Calculated properties

| compound | symmetry | case | method | remark | log10 of the vacancies per host atom needed to trap half of the P (100 °C) | log10 of the vacancies per host atom needed to trap half of the P (400 °C) | log10 of the vacancies per host atom needed to trap half of the P (800 °C) |
|---|---|---|---|---|---|---|---|
| Cu (copper) | No. 225 | P bound to a monovacancy | r²SCAN+rVV10 on rescaled r²SCAN geometries | not checked against measurements | -50.7 | -28.0 | -17.5 |